First-principles data

## rhodium aluminide (Pm$\bar{3}$m, No. 221), silver impurity atoms dissolved, rich limits set by the pure elements or spontaneous vacancies, ignoring other compounds
RPBE on r2SCAN geometries results
remark: the same calculation in r2SCAN missed its lab check
equilibrium activation energy of diffusion by Al vacancies, from its most stable site (Rh-rich): 2.40 eV
equilibrium activation energy of diffusion by Al vacancies, from its most stable site (Al-rich): 4.98 eV